Simulation summary

Calculations on the point defect Pb_Sn in La2YSn in P4/mmm (25% Pb) with rMS-RPBEl yield a density of states within about 0.4 eV of the Fermi level of 1.196 states/eV per atom.
Calculations on the point defect Ba_Zr in CdI2-type zirconium ditelluride (1 in 9) with TM yield a density of states within about 0.4 eV of the Fermi level of 0.337 states/eV per atom.